Simulation summary

amorphous InGaZnO4 bearing 6.9 OH groups per square nanometer, surface Zn atom (bonded to 3 O, and to S of the adsorbate; 3.3 Å below the adsorbate-free surface's top heavy atom) beside reacted H2S (split into SH (on Zn) and H (on O)), surface concentration Γ = 0.86 nm⁻² by r2SCAN ΔSCF on r2SCAN+rVV10 geometries (remark: its lab check passed, but had no case like this; one small patch, and a learned potential made the glass; the surface is metastable, as it has a lower form; other products may be lower) -> ΔBE(Zn 2p3/2) vs. the substrate peak 0.07 eV, initial-state Zn 2p3/2 chemical shift referenced to the substrate signal 0.22 eV, core-hole screening contribution to the Zn 2p3/2 BE shift relative to the substrate signal -0.15 eV